Ta2IrAl3 (P63/mmc) by PBEsol -> V/N 15.1 A^3/atom
K2Mg3Te4 (C222) by r2SCAN+rVV10 -> density ρ 3.59 g/cm3, energy relative to competing phases 23 meV/atom, energy of cohesion 3.05 eV atom⁻¹
1T-HfS2 (P-3m1) by QSGW -> theoretical band gap 2.16 eV [lab value: band gap 1.9 eV]
monoclinic KSbO$_2$ (#15), (010) face by r2SCAN+rVV10 -> surface energy γ 0.28 J m⁻²